LaNiGe₃ in I4mm, tetragonal was studied in phonons alone in r2SCAN, at 300 K, where its mean free path of electrons at 300 K in r2SCAN equals 13.6 nm.
Within DFT-r2SCAN, CsB₃O₅ in P2₁2₁2₁, orthorhombic is found to have a density of 3.31 g/cm³, an energy above competing phases of -22 meV/atom and a cohesive energy of 6.31 eV/atom. When it is measured, the density is 3.357 g/cm³ (single crystal, calculated from X-ray cell).
NaCu2P2 in I4/mmm was studied in isotropic Eliashberg theory in PBEsol, where its superconducting temperature by isotropic Eliashberg theory equals 0.0 K.
Na₅As₂H in P4mm, tetragonal was studied in DFT-r2SCAN, where its magnetic moment equals 0.00 μB per atom.
WO2F in Imma was studied in r2SCAN+rVV10, where its formation energy equals -2.46 eV per atom.
Within DFT-r2SCAN, Ba₂CaUO₆ in P2₁/c, monoclinic is found to have a formation energy of -3.39 eV per atom. Experimentally, Ba2CaUO6 (perovskite type) has a formation enthalpy of -3295.8 kJ/mol (298.15 K, solution calorimetry).
Within DFT-r2SCAN, Cs₂P₃ in Fmmm, orthorhombic is found to have a magnetic moment of 0.00 μB per atom.
Within DFT-r2SCAN, Ca₃MgGe₅O₁₄ in P321, trigonal is found to have a magnetic moment of 0.00 μB per atom.
Within DFT-r2SCAN, LaNiNH in Pmmm, orthorhombic is found to have a volume of 12.6 Å³ per atom.
Within r2SCAN+rVV10, Sb(NH₂)Se in Immm, orthorhombic is found to have a formation energy of -0.19 eV per atom.
Within DFT-r2SCAN, Rb2VO3F in Cm is found to have a formation energy of -2.56 eV per atom.
BaGeF6 in R-3m was studied in DFT-r2SCAN, where its formation energy equals -3.37 eV per atom.
Within r2SCAN+rVV10, CsTlTeS₂ in Cc, monoclinic is found to have a volume of 31.9 Å³ per atom.
Within r2SCAN+rVV10, KP₈ in P2/c, monoclinic is found to have a volume of 25.9 Å³ per atom.
HCl in P2₁3, cubic was studied in r2SCAN+rVV10, where its theoretical least direct gap equals 6.33 eV.
LiCoO2 in R-3m was studied in r2SCAN+U, where its quadrupole coupling of ⁷Li equals 0.846 MHz.
CsAl₂S₃Br in C2, monoclinic was studied in r2SCAN, of the electrons alone, at long wavelengths, where its birefringence equals 0.130 and its refractive index equals 1.778.
Within DFT-r2SCAN, Nb₂O₅ in C2, monoclinic is found to have a density of 4.58 g/cm³, an energy above competing phases of 5 meV/atom and a cohesive energy of 6.75 eV/atom. In the lab, Nb2O5 (phase not stated) shows a density of 4.47 g/cm³ (theoretical (fully dense)) and a cohesive energy of 6.85 eV per atom (atomization enthalpy at 298 K, from measured heats, thermochemical cycle).
Within DFT-r2SCAN, LiThCuAs₂ in P3m1, trigonal is found to have a static dielectric constant of 22.7.
MgPtPb in F-43m, cubic was studied in r2SCAN+rVV10, where its width of the clear window above the lowest plasmon equals 0.00 eV, its width of the hyperbolic range of photon energy equals 0.00 eV, its chroma C* equals 46, its lightness L* equals 86, its redness a* equals -3 and its yellowness b* equals 46.
Within DFT-PBEsol, CaScPt₂ in Fm-3m, cubic is found to have a volume of 18.5 Å³ per atom.
Within DFT (LDA), K₂ZnSiO₄ in I-4, tetragonal is found to have a magnetic moment of 0.00 μB per atom.
Na₂Sr₂Hg in P4/mmm, tetragonal was studied in DFT-PBEsol, where its density equals 3.81 g/cm³ and its states at Fermi level equals 0.63 per eV per atom.
Within DFT-PBEsol, Mg₃Hg₃CdPb in R-3m, rhombohedral is found to have a magnetic moment of 0.00 μB per atom.
Within r2SCAN+rVV10, K₂LiInP₂ in Ibam, orthorhombic is found to have a volume of 24.8 Å³ per atom.
CaZn₇O₈ in P3m1, trigonal was studied in DFT-r2SCAN, where its density equals 5.24 g/cm³, its energy above competing phases equals 39 meV/atom and its cohesive energy equals 3.99 eV/atom.
Tc₂FeGe in Fm-3m, cubic was studied in DFT-r2SCAN, where its root-mean-square Fermi velocity equals 4.02 10⁵ m/s.
NaHoIn₇ in P4/mmm, tetragonal was studied in DFT-r2SCAN, where its volume equals 26.9 Å³ per atom.
Pt₃Ga₂Al₃Si in P3m1, trigonal was studied in DFT-r2SCAN, where its width of the hyperbolic range of photon energy equals 0.00 eV, its chroma C* equals 44, its lightness L* equals 91, its redness a* equals -8, its yellowness b* equals 44 and its least plasma energy over polarisations equals 5.58 eV.
RbAsO2 in Pbcm (temperature: 300) was studied in Boltzmann equation in PET-MAD, on a structure that the potential relaxed and DFT didn't, where its share of the lattice thermal conductivity that is tunnelling between modes at 300 K by the Boltzmann equation in a learned potential equals 9 %, its share of the heat-carrying phonons' scattering that is by four-phonon collisions at 300 K by the Boltzmann equation in a learned potential equals 19 % and its free path beyond which half of the heat is carried at 300 K by the Boltzmann equation in a learned potential equals 9.6 nm.
Within DFT-r2SCAN, Zr₂Re in I4/mmm, tetragonal is found to have a density of 10.20 g/cm³, an energy above competing phases of 46 meV/atom, a cohesive energy of 6.49 eV/atom and a states at Fermi level of 0.45 per eV per atom.
ScTiBe₂Ge₂ in P6₃/mmc, hexagonal (element: Ge) was studied in a learned potential, harmonic, on a structure that the potential relaxed and DFT didn't, where its lowest optical phonon at Γ (negative if imaginary) by a learned potential equals 96 cm⁻¹, its highest phonon at Γ without the LO shift by a learned potential equals 616 cm⁻¹, its lowest phonon among the waves that double the cell (negative if imaginary) by a learned potential equals 52 cm⁻¹, its most imaginary phonon (negative, or 0 if there is none) by a learned potential equals 0 cm⁻¹, its top of the phonon spectrum by a learned potential equals 644 cm⁻¹ and its mean phonon frequency by a learned potential equals 296 cm⁻¹.